Crystal, Case, Theory, Remark, Energy change on adsorption of the intact molecule (negative if bound) [eV]
methylated a-SiO2 (SiOCH model) with 2.8 Si-CH3 and 1.4 OH per nm², "RuO4 adsorbed on a full inhibitor layer of butyltrihydroxysilane (bound by Si(nBu)(OH)3 → SiC4H11O3* + H*; 2.8 per nm²), less one molecule per cell,, 1.45 nm² cell", HSE06-D3(BJ)//r2SCAN+rVV10, not checked against measurements; one patch of a glass that a learned potential made; the slab may have a lower form, -0.82